Formula & Space group & System & Functional & Combined contribution of all aluminum atoms to the net spin magnetisation [electrons] & Combined contribution of all beryllium atoms to the net spin magnetisation [electrons] & Combined contribution of all oxygen atoms to the net spin magnetisation [electrons] \\
\hline
α-Al2O3 & R-3c & Be on Al's site, charge 0, spin 1/2, about C1 symmetry & HSE06 & -0.02 & 0.00 & 1.02 \\